Calculated properties

1. Na$_{2}$GdIO$_{6}$ (space group P2$_{1}$/c): r2SCAN separation of the two highest valence bands in the VBM spin channel 0.01 eV
2. Li2CoGeO4 (space group Pc): r2SCAN+U separation of the two highest valence bands in the VBM spin channel 0.00 eV
3. Tl3La3US8 (space group R-3m): r2SCAN+rVV10 separation of the two highest valence bands in the VBM spin channel 0.04 eV
4. CuSe$_{6}$F$_{2}$ (space group P$\bar{1}$): r2SCAN+rVV10 separation of the two highest valence bands in the VBM spin channel 0.25 eV
5. Rb$_{2}$AgYbCl$_{6}$ (space group Fm$\bar{3}$m): r2SCAN+rVV10 separation of the two highest valence bands in the VBM spin channel 0.00 eV
6. Na$_{2}$SrUF$_{8}$ (space group I$\bar{4}$m2): r2SCAN+U separation of the two highest valence bands in the VBM spin channel 0.03 eV
7. MnOF (space group Imma): r2SCAN+U separation of the two highest valence bands in the VBM spin channel 0.00 eV
8. Sr$_{3}$MnSn$_{2}$O$_{9}$ (space group P$\bar{3}$m1): r2SCAN+U separation of the two highest valence bands in the VBM spin channel 0.00 eV